{"compound": "CuMgVO4", "space_group": "Cmcm", "system": "interstitial H", "method": "r2SCAN with HSE06 band edges", "PL band width W(300 K) for hole capture by the 0 state [eV]": 0.51}
{"compound": "monoclinic Ga1 In1 O4 Zn1", "space_group": "P2/m", "system": "defect pair of Sn replacing Ga and a missing In atom, alloy with ordered site occupancy", "method": "r²SCAN", "remark": "the host may rearrange around Sn_Ga–v_In(+1); Sn_Ga–v_In can rearrange into a lower defect; the host may rearrange around v_In(0)", "binding energy Eb (energy cost of separating the pair) for Sn_Ga• + v_In× ⇌ (Sn_Ga–v_In)• [eV]": 0.20}
{"compound": "triclinic ordered Hf₀.₈₇₅Zr₀.₁₂₅O₂", "space_group": "P1̄", "system": "Al replacing Zr, optimal growth conditions for forming the defect", "method": "r2SCAN with HSE06 band edges", "formation energy (EF = Eg/2) [eV]": 0.97}
{"compound": "monoclinic Cl4 O2 Pu1 Rb2", "space_group": "C2/m", "system": "(001) surface, Rb termination above O", "method": "r2SCAN+rVV10", "μ_loc (topmost Pu atoms) [μ_B]": 1.62}
{"compound": "wurtzite GaN", "space_group": "P6₃mc", "system": "defect pair of a missing Ga atom and F at an interstitial site", "method": "HSE", "remark": "v_Ga–F_i can rearrange into a lower defect", "metastable (2-/3-) CTL above the VBM [eV]": 2.99, "metastable (2-/3-) CTL below the CBM [eV]": 0.21}
{"compound": "monoclinic La1 O9 V3", "space_group": "P2₁/m", "system": "interstitial vanadium", "method": "r2SCAN with HSE06 band edges", "remark": "further charges may be stable", "number of unpaired spins in charge state +5": 0.00, "number of unpaired spins in charge state +4": 1, "number of unpaired spins in charge state +3": 2, "number of unpaired spins in charge state +2": 1, "number of unpaired spins in charge state 0": 3}
{"compound": "cubic B1 N1", "space_group": "F4̄3m", "system": "Si replacing B, optimal growth conditions for forming the defect", "method": "r2SCAN with HSE06 band edges", "remark": "further charges may be stable", "formation energy (EF = Eg/2) [eV]": 2.50}
{"compound": "orthorhombic Ga1 Mg2 N4 P1", "space_group": "Pmn2₁", "system": "Ga antisite on the N site, Wyckoff position 4b at (0.22, 0.81, 0.09)", "method": "r2SCAN with HSE06 band edges", "remark": "further charges may be stable", "(2+/+) CTL above the VBM [eV]": 1.46, "(2+/+) CTL below the CBM [eV]": 2.59, "(+/0) CTL above the VBM [eV]": 2.33, "(+/0) CTL below the CBM [eV]": 1.72, "(0/-) CTL above the VBM [eV]": 2.94, "(0/-) CTL below the CBM [eV]": 1.11}